Simulation summary

compound  symmetry  system  method  mean ε_trans [%]
trigonal PtSSe  P3m1  -1% [1-100] uniaxial strain  PBE+D3(BJ)  0.428
wurtzite AlSb  P63mc  -2.25% [0001] uniaxial strain  r2SCAN  0.437
In4NPAs2  R3m  -3% uniaxial strain along [0001]  PBE  0.845
trigonal Ga2InPAs2  P3m1  -3.6% [1-100] uniaxial strain  PBE  0.902
tetragonal ZrOS  P4/nmm  +1% uniaxial strain along [110]  PBEsol  -0.254
rhombohedral Cd2PI  R3m  +3% [1-100] uniaxial strain  PBEsol  -0.975
rhombohedral SnZn3MgO6  R3m  +1% [1-100] uniaxial strain  PBE  -0.397
rhombohedral AlZr2Ti  R-3m  -1.6% [11-20] uniaxial strain  PBE  0.721